Computed values

Task: estimate the r2SCAN+rVV10 result for a neutral Zn atom on Ga's site in clean GaN(0001)-2×2 with Ga adatoms (1.05 nm² cell) (remark: the polar slab has an unscreened field).
Answer: mean length of the Zn atom's bonds to the host (in an adatom's place) 2.54 Å, mean length of the Zn atom's bonds to the host (in the top atomic layer (a site that bears an adatom)) 2.17 Å, mean length of the Zn atom's bonds to the host (in the top atomic layer (a threefold site)) 1.96 Å, mean distance from Zn in the third atomic layer to its bonded host neighbours 2.04 Å and mean length of the Zn atom's bonds to the host (in the fifth atomic layer) 2.04 Å

Q: What does r2SCAN+rVV10 give for the reaction Zn (adatom) + In (top layer) → Zn (top layer) + In (adatom) (incorporation of an adatom) on clean InN(10-10) (1.61 nm² cell)?
A: The mean Zn–host bond length (Zn as an adatom) is 2.66 Å and the mean bond length ⟨d(Zn–host)⟩ for Zn in the first surface layer is 1.97 Å.